r²SCAN run on hcp Ru(0001) / 3 atomic planes of Ta-terminated rock-salt TaN(111) / CsCl-type NiAl(110) junction, layers given from bottom to top, coincidence supercell of 21:16:11 surface cells, strain ≤ 2.9%, close-packed directions rotated by 11° then 11° from one crystal to the next (remark: an idealized interface) finished: electrons lost per unit area by the lower Ru (Bader analysis, negative if gained) = -5.7 e/nm², net Bader charge of the TaN normalised by interface area = 7.2 e/nm², Q_Bader/A of the upper NiAl = -1.5 e/nm²
r²SCAN run on the hcp Ru(0001) / D513 Ni2Al3(11-20) junction, listed from the bottom up, matched at 11:2 surface cells, strained by up to 2.3%, each crystal's close-packed rows turned from the last one's by 2° (remark: an idealized interface) finished: electrons lost per unit area by the lower Ru (Bader analysis, negative if gained) = -5.7 e/nm², Q_Bader/A of the upper Ni2Al3 = 5.7 e/nm²
r²SCAN run on hcp-Ru(0001)/bcc-Mo(110) interface, lowest in energy among 3 small supercells, in bottom-up order, commensurate at 15:14 surface cells, at most 1.4% strain, 11° relative rotation of close-packed rows, roughly 25% of atoms randomly interchanged between the two interfacial monolayers (remark: the mixing is imposed, and needn't be stable) finished: electrons lost per unit area by the lower Ru (Bader analysis, negative if gained) = -6.7 e/nm², Bader charge per area on the upper Mo (positive = electron loss) = 6.7 e/nm²
r²SCAN run on hcp Ru(0001) / Ir2Si-terminated MnP-type IrSi(101) junction, lowest layer listed first, 12 and 3 surface cells matched, strain within 2.1%, close-packed rows parallel (remark: an idealized interface) finished: electrons lost per unit area by the lower Ru (Bader analysis, negative if gained) = 0.6 e/nm², Q_Bader/A of the upper IrSi = -0.6 e/nm²
r²SCAN run on Ru(0001)/Ru2Al3(110) junction between hcp Ru and Os2Al3-type Ru2Al3, bottom-to-top order, 15:3 surface-cell match, maximum strain 1.8%, 25° twist between close-packed rows of successive crystals (remark: an idealized interface) finished: electrons lost per unit area by the lower Ru (Bader analysis, negative if gained) = -4.5 e/nm², Q_Bader/A of the upper Ru2Al3 = 4.5 e/nm²